AgInI2 (silver indium iodide), atomically thin sheet, uniaxial strain ε_xx = -0.8%, x ∥ shortest lattice vector
functional: PBE
remark: doubtful: the k-points may have missed a band edge, or a crossing of bands
electron effective mass: 0.61 m₀

hexagonal ScGaO3 (scandium gallium oxide) (P63/mmc, no. 194), -1% equibiaxial strain in (0001)
functional: PBEsol
electron effective mass: 0.37 m₀

anatase TiO2 (I41/amd, no. 141), -1% equibiaxial strain in (110)
functional: GFN1-xTB (tight binding)
remark: doubtful
electron effective mass: 1.03 m₀
experiment: unstrained TiO2 (anatase, I41/amd): electron mass 1 m_e (single crystal)

MgSnS2, sheet, +4% uniaxial strain along a shortest lattice vector
functional: LDA
remark: doubtful
electron effective mass: 0.46 m₀

Au4PF (P-43m)
functional: PBE
electron effective mass: 0.19 m₀

monoclinic SnGeSiO6 (P2, no. 3)
functional: PBE
electron effective mass: 0.48 m₀

Pb3ICl5, atomically thin sheet
functional: r2SCAN
electron effective mass: 0.41 m₀

SnAl2GeO6 (R3)
functional: PBE+D3(BJ)
electron effective mass: 0.69 m₀

BaSrZr2O6 (Amm2), -1.2% uniaxial strain along [001]
functional: AM05
electron effective mass: 0.56 m₀

fergusonite NbYO4, +1.5% [001] uniaxial strain
functional: vdW-DF
remark: doubtful: this method may have relaxed the cell to another structure than the given one
electron effective mass: 2.17 m₀

trigonal Zn3CdS2Se2 (P3m1, no. 156)
functional: PBE
electron effective mass: 0.11 m₀

tetragonal NbNaO2S (P4/mmm, no. 123), under 5 GPa pressure
functional: optB88-vdW
remark: doubtful
electron effective mass: 0.25 m₀